{"formula": "PdGaO2", "sg": "#166", "case": "(10-10) facet, 8.4 Å thick", "xc": "r2SCAN meta-GGA", "mean distance to the nearest neighbour [Å]": 1.939, "distance between the film's outermost nuclei [Å]": 7.681, "shortest distance between two atoms [Å]": 1.851}
{"formula": "CuGa2Te4", "sg": "#111", "case": "Sb-for-Te substitution, 1 out of 16", "xc": "GGA-PBEsol", "substitution energy [eV]": 0.66}
{"formula": "NbMo5", "sg": "#12", "case": "W-for-Nb substitution, 1 out of 6", "xc": "MACE-MPA-0 (machine-learned potential)", "substitution energy [eV]": 0.26}
{"formula": "Hf6VSb2", "sg": "#157", "xc": "GGA-PBEsol", "density of states within about 0.4 eV of the Fermi level [states/eV per atom]": 0.772}
{"formula": "Ca2AuZn4Si3", "sg": "#115", "case": "Hf-for-Ca substitution, 1 out of 8", "xc": "GGA-PBEsol", "density of states within about 0.4 eV of the Fermi level [states/eV per atom]": 0.254}
{"formula": "MgNi4Sb", "sg": "#216", "case": "Zn-for-Mg substitution, 1 out of 4", "xc": "revTPSS", "density of states within about 0.4 eV of the Fermi level [states/eV per atom]": 0.979}
{"formula": "MnGeCl4", "sg": "#12", "case": "neutral vacant Mn site, 36-atom supercell", "xc": "HSE06 hybrid DFT", "calculated widest gap near the Fermi level [eV]": 1.841, "calculated gap between filled and empty levels [eV]": 1.300, "net spin moment of the cell [μB]": 23, "largest spin moment on one atom [μB]": 4.575}
{"formula": "Ni3Cu7", "sg": "C2/m", "case": "(100) surface, 12.4 Å film", "xc": "HSE06 hybrid DFT", "work function [eV]": 4.22}
{"formula": "TaNbMoMn", "sg": "#216", "case": "neutral Mn on the Mo site, 32-atom supercell", "xc": "DFT-LDA", "density of states within about 0.4 eV of the Fermi level [states/eV per atom]": 0.690}
{"formula": "Ga2SeS", "sg": "R3m", "case": "sheet, 3 layers", "xc": "DFT-LDA", "hole mass (harmonic mean over directions) [m_e]": 3.091}
{"formula": "CaHgSn", "sg": "#186", "case": "(11-20) facet, 9.6 Å thick", "xc": "HSE06 hybrid DFT", "calculated band gap [eV]": 0.27}
{"formula": "Nb2W2S7Te", "sg": "#156", "xc": "r2SCAN meta-GGA", "density of states within about 0.4 eV of the Fermi level [states/eV per atom]": 0.430}
{"formula": "K2PbSSe", "sg": "P21/m", "xc": "GGA-PBEsol", "bulk modulus [GPa]": 15}
{"formula": "Fe9AlGa2", "sg": "#164", "xc": "r²SCAN+rVV10", "volume [Å³/atom]": 12.0}
{"formula": "Ru2Co3Ni", "sg": "#156", "case": "(11-20) facet, 7.8 Å thick", "xc": "GGA-PBEsol", "density of states within about 0.2 eV of the Fermi level [states/eV per atom]": 1.356, "spin polarisation near the Fermi level [%]": -41.72, "largest spin moment on one atom [μB]": 1.944}
{"formula": "Y2FeIr4P3", "sg": "#21", "case": "Co-for-Ir substitution (site 2 of 3), 1 out of 12", "xc": "r2SCAN meta-GGA", "substitution energy [eV]": 0.50}